First-principles data

| formula | symmetry | functional | result |
|---|---|---|---|
| Pt3Cu2Ga | Cmmm | r2SCAN meta-GGA | elastic constant (C44) 81.2 GPa; elastic constant (C55) 88.4 GPa; elastic constant (C66) 99.2 GPa |
| ZnCo5Hf2B2 | #127 | r2SCAN meta-GGA | states at the Fermi level 0.22 per eV per atom |
| Co3La2 | #43 | r2SCAN meta-GGA | resistivity times mean free path along worst axis 53.2 ×10⁻¹⁶ Ω m²; spin polarisation of current 91 % |
| SnGaRh4Sc2 | #166 | r2SCAN meta-GGA | quadrupole coupling size (Ga) 4.83 MHz; highest NQR line (Ga) 2.42 MHz; field gradient Vzz (Sn) 1.18 ×10²¹ V/m²; field gradient's asymmetry (Sn) 0.00 |
| C19H15N2P | #2 | r²SCAN+rVV10 shifted to the HSE06 gap | onset of direct absorption at 1 per μm 3.77 eV; calculated onset above band gap 0.07 eV; onset of direct absorption at 10 per μm 3.97 eV; direct absorption at 589 nm 0.00 per μm; efficiency of an ideal solar cell 0.5 μm thick by direct absorption 0.4 % |
| ZnAuPd6 | #123 | r2SCAN meta-GGA | states at the Fermi level per eV per atom of its element (Pd 4d) 1.19; states at the Fermi level per eV per atom of its element (Au 5d) 0.17; states at the Fermi level per eV per atom of its element (Zn 3d) 0.006 |
| ZrRhIrGa | I-4m2 | r2SCAN meta-GGA | resistivity times mean free path along worst axis 86.2 ×10⁻¹⁶ Ω m² |
| ZrY3S6 | #148 | r2SCAN meta-GGA | bulk modulus 71 GPa |